{"compound": "chalcopyrite CuBS2", "method": "r2SCAN with independent particles and HSE06's gap", "spread of the onset of absorption between polarisations [eV]": 0.25, "electronic permittivity by independent particles": 7.11}
{"compound": "AgIn3As2Te2", "space_group": "P-4m2", "system": "temperature: 300", "method": "Boltzmann equation in PET-MAD, on a structure that the potential relaxed and DFT didn't", "remark": "without scattering by electrons", "mean lattice thermal conductivity at 300 K by the Boltzmann equation in a learned potential [W/(m K)]": 2.62, "lattice thermal conductivity in its best direction at 300 K by the Boltzmann equation in a learned potential [W/(m K)]": 2.95, "lattice thermal conductivity in its worst direction at 300 K by the Boltzmann equation in a learned potential [W/(m K)]": 1.97, "ratio of the best direction's lattice thermal conductivity to the worst's at 300 K by the Boltzmann equation in a learned potential": 1.50, "mean lattice thermal conductivity with one isotope of each element at 300 K by the Boltzmann equation in a learned potential [W/(m K)]": 2.63, "lattice thermal conductivity along a at 300 K by the Boltzmann equation in a learned potential [W/(m K)]": 2.95}
{"compound": "ScMgSbTe", "space_group": "P63mc", "system": "(10-11) surface plane", "method": "r2SCAN+rVV10", "remark": "may be polar", "surface energy [J/m2]": 0.73}
{"compound": "spinel zinc ferrite", "space_group": "Fd-3m", "method": "HSEsol", "theoretical band gap [eV]": 2.25, "measured": "optical gap = 1.91 eV"}
{"compound": "corundum-type thallium(III) oxide", "method": "HSE06", "net moment [μB/atom]": 0.00}
{"compound": "Zr2Co3Ga", "space_group": "P63/mmc", "system": "compare: mixture", "method": "LDA", "volume in LDA [Å³ per atom]": 13.43, "formation energy in LDA [eV per atom]": -0.517, "largest moment on an atom in LDA [μB]": 0.00}
{"compound": "Nb2Ni3Se8", "space_group": "Pbam", "method": "r2SCAN's bands fitted to HSE06's (with spin-orbit coupling)", "band gap of the bands used, in HSE06 with spin-orbit coupling [eV]": 0.63}
{"compound": "NbCuSi", "space_group": "P4/nmm", "system": "(110) surface", "method": "r2SCAN", "work function [eV]": 4.48}
{"compound": "KLiTe", "space_group": "P4/nmm", "system": "(001) surface plane", "method": "r2SCAN", "surface energy [J/m2]": 0.16}
{"compound": "Ag4SnSe4", "space_group": "Cmcm", "system": "(201) surface plane", "method": "r2SCAN+rVV10", "remark": "perhaps lowered by a distortion", "surface energy [J/m2]": 0.41}
{"compound": "Y5AsS4", "space_group": "Immm", "method": "r2SCAN with the coupling to phonons", "Sommerfeld coefficient γ in r2SCAN [mJ/(mol K²)]": 15.02}
{"compound": "10H-silicon carbide", "space_group": "P3m1", "method": "Meep, on r2SCAN with the gap of HSE06", "wire-grid extinction ratio at 248 nm [dB]": 3.2, "wire-grid transmittance at 248 nm [%]": 88}